With r2SCAN+rVV10, we obtain for the (010) surface of Ag2InSbS4 (Pmn2_1, No. 31) (terminated by Ag2S2 over Sb) a computed surface gap of 1.37 eV.

Calculations on the (001) surface of I-Cu2WS4 (terminated by 2 S over Cu2W) with r2SCAN+rVV10 yield a computed surface gap of 1.61 eV.

With r2SCAN+rVV10, we obtain for the (0001) surface of Eu3As2S8 (R-3c, No. 167) (terminated by As over 3 S) a computed surface gap of 0.00 eV.

With r²SCAN, we obtain for the (001) surface of CuAu2F8 (P2_1/c, No. 14) (terminated by half a plane of Au2F6 over F) a computed surface gap of 1.01 eV.

Calculations on the (10-1) surface of Se2O5 (P2_1/c, No. 14) (terminated by half a plane of O over O, O, SeO, half a plane of O and Se) with r2SCAN+rVV10 yield a computed surface gap of 3.65 eV.

Calculations on the (001) surface of NH4NaSO4·2H2O (P212121) (ending in H over H and 2 O) with r2SCAN+rVV10 yield a computed surface gap of 5.25 eV.

Calculations on the (001) surface of Ca3MnN3 (Cmcm, No. 63) (terminated by Ca3MnN3 over Ca3MnN3) with r²SCAN yield a computed surface gap of 0.20 eV.

Calculations on the (001) surface of UV3O10 (P-1, No. 2) (terminated by O over O) with r2SCAN+U yield a computed surface gap of 0.43 eV.

Calculations on the (01-11) surface of Tl2TiF6 (P-3m1, No. 164) (terminated by 2 F over F) with r²SCAN yield a computed surface gap of 4.12 eV.

With r2SCAN+U, we obtain for the (10-1) surface of tokyoite (Ba2MnV2O8(OH)) (terminated by BaO2 over 2 V) a computed surface gap of 0.88 eV.

Calculations on the (010) surface of BiMg2VO6 (Cmcm) (ending in half a plane of O over BiMg2) with r²SCAN yield a computed surface gap of 1.98 eV.

Calculations on the (111) surface of Ni2TiO4 (Fd-3m, No. 227) (terminated by half a plane of Ni over 4 O) with r2SCAN+U yield a computed surface gap of 1.57 eV.

With r2SCAN+rVV10, we obtain for the (001) surface of K2RuCl6 (C2/m) (ending in KCl2 over Cl) a computed surface gap of 0.38 eV.

Calculations on the (110) surface of Ag3Rh(PO4)2 (C2/m, No. 12) (terminated by AgO (out of AgPO) over P (out of AgPO) and 2 O) with r²SCAN yield a computed surface gap of 0.86 eV.

With r²SCAN, we obtain for the (10-11) surface of ZnB9N (R-3m, No. 166) (terminated by 3 B over B) a computed surface gap of 0.00 eV.

Calculations on the (010) surface of Al2TiO5 (Cmc2_1, No. 36) (terminated by O (out of AlO2) over Ti, O, O, Al, AlO (out of AlO2) and 2 O) with r²SCAN yield a computed surface gap of 1.20 eV.

Calculations on the (010) surface of MgSe2O5 (Pbcn, No. 60) (terminated by Mg over 3 O, 2 Se, 2 O, 2 O, 2 Se, 3 O, Mg and Mg) with r²SCAN yield a computed surface gap of 3.30 eV.

Calculations on the (010) surface of Bi3InSn2Se8 (C2/m, No. 12) (terminated by Bi3InSn2Se8 over Bi3InSn2Se8) with r2SCAN+rVV10 yield a computed surface gap of 0.47 eV.

With r²SCAN, we obtain for the (121) surface of Cu3Mo2O9 (P-1, No. 2) (terminated by half a plane of O over Cu) a computed surface gap of 1.05 eV.

Calculations on the (100) surface of Sr2PtIrO6 (C2/m, No. 12) (terminated by Sr over O) with r²SCAN yield a computed surface gap of 0.31 eV.

With r²SCAN, we obtain for the (10-10) surface of Ba2SrO3 (P-3m1, No. 164) (terminated by BaO over SrO) a computed surface gap of 1.84 eV.

Calculations on the (010) surface of Bi3FeO6 (Cmc21) (ending in 2 O over O) with r2SCAN+U yield a computed surface gap of 2.28 eV.

With r²SCAN, we obtain for the (100) surface of AgV3O8 (P2_1/m, No. 11) (terminated by O over O and VO) a computed surface gap of 0.94 eV.

Calculations on the (001) surface of AgTa2F12 (P-1, No. 2) (terminated by F over F and TaF) with r2SCAN+rVV10 yield a computed surface gap of 1.27 eV.